Sc2ZrPd2Pt in Immm
functional: BEEF-vdW
near-Fermi-level density of states (DOS, window half-width ≈ 0.4 eV): 0.643 states/eV per atom